r2SCAN gives Cd4SeSTe2 in Aem2 (remark: without LO-TO splitting) an ω_max(Γ) of 259 cm⁻¹.
r2SCAN gives Zr10Cu4InGa in Cmmm (at 15 GPa) a volume of 17.2 A^3/atom.
r2SCAN-L gives Ir3RuO8 in Immm a N(E) within ~0.4 eV of EF of 0.483 states/eV per atom.
LDA predicts that ZrSnSe2Te2 in P-3m1 (+1.5% equibiaxial strain in (0001)) has a N(E) within ~0.2 eV of EF of 0.304 states/eV per atom.
v2-sregTM predicts that ordered TiSe1.5Te0.5 in P-6m2 (uniaxial [0001] strain of -2.4%) has a N(E) within ~0.4 eV of EF of 0.612 states/eV per atom.
SCAN predicts that ZrNbV2N4 in P4/mmm (remark: doubtful: it includes the strain energy of another functional's geometry) has a formation energy from the elements of -1.35 eV per atom.
PET-OMat-S (machine-learned potential) predicts that Ca2AsH in P4/nmm has a second-order elastic constant C44 of 29.20 GPa, a VRH Poisson's ratio of 0.211, a polycrystalline P-wave velocity of 5.355 km/s, a transverse sound velocity vt of the polycrystalline aggregate of 3.240 km/s and a ΘD (elastic) of 391.4 K.
r2SCAN gives Ru2NiAl3 in P4/mmm (at the lattice parameters of Fe2NiAl3) a N(E) within ~0.2 eV of EF of 0.462 states/eV per atom.